Computed values

| compound | system | method | remark | result |
|---|---|---|---|---|
| SiO2(101) (α-cristobalite, 4.9 single silanols/nm²) | band of the rock of CH3 bonded to Si (the higher in wavenumber of 2 such; 4 modes per cell) at the reacting site after the step O-H* + SiMe3(NC4H8) → O-SiMe2(NC4H8)* + CH4, 1.6 nm² cell | r2SCAN+rVV10 | such values missed their lab check in r2SCAN+rVV10; the product may have lower forms | harmonic wave number of the lowest-energy mode in the band 823 cm⁻¹; harmonic vibrational frequency of the band's highest mode 865 cm⁻¹; harmonic vibrational wavenumber for light polarised along the surface normal 860 cm⁻¹; harmonic IR band position for light polarized parallel to the surface 848 cm⁻¹ |
| clean (0001) surface of ruthenium | band of the skeletal bend at C bonded to O and W (mixed with the skeletal bend at W bonded to four C and four Ru; the higher in wavenumber of 2 such; 2 modes per cell) at the reacting site after the step W(CO)5* → W(CO)4* + CO* (earlier: W(CO)6 dissociates at its bond to CO), 1.0 nm² cell | r2SCAN+rVV10 | such values missed their lab check in r2SCAN+rVV10; the product may have lower forms | harmonic wave number of the lowest-energy mode in the band 502 cm⁻¹; harmonic vibrational frequency of the band's highest mode 518 cm⁻¹ |
| NH2/NH-terminated β-Si3N4(0001) (6.0 NH2 nm⁻², 6.0 NH nm⁻²) | band of the rock of CH3 bonded to C (the higher in wavenumber of 2 such; 2 modes per cell) at the reacting site after the step Ru(dmbd)(CO)3 → Ru(dmbd)(CO)2* + CO (dmbd = 2,3-dimethylbutadiene), 1.5 nm² cell | r2SCAN+rVV10 | such values missed their lab check in r2SCAN+rVV10; the product may have lower forms | harmonic wave number of the lowest-energy mode in the band 1045 cm⁻¹; harmonic vibrational frequency of the band's highest mode 1050 cm⁻¹ |